crystal & space group & system & functional & result \\
\hline
molybdenum oxide (Mo2O3) & P6_3/mcm & - & r2SCAN+U & computed minimum direct energy gap 2.32 eV \\
indium boride (In3B4) & P-1 & - & r2SCAN & volumetric mass density 5.66 g/cm³; cohesive energy of the solid 4.52 eV per atom; N(E_F) 0.16 per eV per atom \\
iron palladium antimonide (Fe5PdSb4) & Cm & (101) facet & r2SCAN & surface energy per unit area 0.44 J/m² \\
magnesium hafnium titanium carbide (MgHfTi2C2) & P6_3/mmc & - & r2SCAN & bulk modulus 123 GPa \\